1. ZnAg2SiO4 (space group Pc, #7): HISS calculated Eg (HISS) 3.11 eV, calculated Eg^dir − Eg (HISS) 0.09 eV
2. Ga5CuTe8 (space group P-42m, #111): HISS calculated Eg (HISS) 1.24 eV, calculated Eg^dir − Eg (HISS) 0.04 eV